Within r²SCANh, Mg2CdHgZn2Te6 in P2 (remark: doubtful: it includes the strain energy of another functional's geometry) is found to have a ΔH_mix relative to MgCdZnTe₃ (P2) and MgHgZnTe₃ (P2) of -0.144 meV atom⁻¹.